When post-perovskite PtCaO3 (elements: metals) is calculated with r²SCAN, the energy of the cheapest swap of two unlike atoms is 4.39 eV.
We ran r²SCAN on InRe3N6 (P31) and found that its energy of the cheapest swap of two unlike atoms is 6.69 eV.
We ran r²SCAN on monoclinic Mn15Cs4S21 (C2/m) (elements: metals) and found that its energy of the cheapest swap of two unlike atoms is 1.20 eV.
When Ir2MnGa (Fm-3m) (elements: metals) is calculated with r²SCAN, the energy of the cheapest swap of two unlike atoms is 0.23 eV.
We ran r²SCAN on hexagonal GaAuZr (P-6m2) and found that its energy of the cheapest swap of two unlike atoms is 0.67 eV.
When monoclinic HfAgCsTe2S (P2_1/m) (elements: metals) is calculated with r2SCAN+rVV10 (remark: another defect is cheaper), the energy of the cheapest swap of two unlike atoms is 1.88 eV.
We ran r²SCAN on hexagonal Al9Ir2Ba (P6/mmm) and found that its energy of the cheapest swap of two unlike atoms is 3.27 eV.
When monoclinic Pt4SrP6 (P2_1/c) is calculated with r²SCAN, the energy of the cheapest swap of two unlike atoms is 3.90 eV.
We ran r²SCAN on tetragonal CoYGe (P4/nmm) (elements: metals) (remark: another defect is cheaper) and found that its energy of the cheapest swap of two unlike atoms is 2.54 eV.
We ran r²SCAN on trigonal Th2CsAs2P (P-3m1) (elements: metals) and found that its energy of the cheapest swap of two unlike atoms is 4.53 eV.
When trigonal HgAs2O6 (P-31m) (elements: metals) is calculated with r2SCAN+rVV10, the energy of the cheapest swap of two unlike atoms is 5.98 eV.
When rhombohedral TaBa3NaO6 (R-3c) (elements: metals) is calculated with r²SCAN, the energy of the cheapest swap of two unlike atoms is 1.94 eV.